Task: estimate the LAK ΔSCF on r2SCAN geometries result for an In atom (with a share of the trapped electrons; neighbours O at 2.05, 2.14 and 2.18 Å; nearest metal In at 2.93 Å; 2.65 Å from the defect) at an O vacancy holding one H (charge -1; as H on metal; the missing O was bonded to 3 In and 1 Ga; nearest metals Ga at 2.0 Å, In at 2.2 Å, In at 2.3 Å, In at 2.7 Å and In at 3.0 Å) in InGaZnO<sub>4</sub> (amorphous, low density, 5.53 g/cm³) (remark: not checked against measurements; a learned potential made the glass; metals trap two of the electrons, and in HSE06 such forms are almost never as stable as charge +1; without the cell's charged background, about 0.2 eV higher per unit of positive charge).
Answer: In 3d core-level binding energy shift relative to the In average in the defect-free film -0.22 eV